* (100)-oriented As2 Ba1 Co1 Cu1 surface (I-4m2), 4.1 Å film: PET-OMat-S (machine-learned potential) surface energy 0.58 J/m2
* (11-20)-oriented Cl1 Li4 N1 surface (R-3m), 7.2 Å film: DFT-PBEsol surface energy 0.58 J/m2
* (110)-oriented Re1 Ru1 Ti2 surface (Fm-3m), 4.4 Å film: DFT-PBE surface energy 2.56 J/m2
* (11-20)-oriented Cs1 F6 Rb1 Ti1 surface (P3m1), 9.1 Å film: DFT-PBE (remark: doubtful: it includes the strain energy of another functional's geometry) surface energy 0.27 J/m2
* (100)-oriented tetragonal zirconium oxide surface, 10.8 Å film: PW91 (remark: doubtful: it includes the strain energy of another functional's geometry) surface energy 1.08 J/m2 [experiment: ZrO2 (tetragonal, P42/nmc): mean surface energy = 0.9 J/m² (nanostructure, surface enthalpy, nanocrystalline samples, area from XRD crystallite size, oxide melt solution calorimetry)]
* (010)-oriented C4 Hf2 Mo1 Zr1 surface (C2/m), 6.5 Å film: DFT-PBE surface energy 2.93 J/m2
* Au (Im-3m), (111) surface, 8.4 Å film: WC (remark: doubtful: it includes the strain energy of another functional's geometry) surface energy 1.17 J/m2 [experiment: Au (fcc, Fm-3m): mean surface energy = 1.4 J/m²]
* ZnSiN2 (R3m), (11-20) surface, 7.6 Å film: DFT-PBEsol surface energy 1.26 J/m2
* CSi2N4 (P21/m), (010) surface, 4.1 Å film: DFT-PBEsol surface energy 2.13 J/m2
* (0001)-oriented Al3 Lu1 surface (P6_3/mmc), 4.6 Å film: DFT (r2SCAN) surface energy 1.28 J/m2
* TiNbO4 (Pnc2), (010) surface, 9.3 Å film: DFT-PBEsol surface energy 1.26 J/m2
* (0001)-oriented ilmenite-type magnesium metagermanate surface (R-3), 4.6 Å film: DFT (LDA) (remark: doubtful: it includes the strain energy of another functional's geometry) surface energy 1.34 J/m2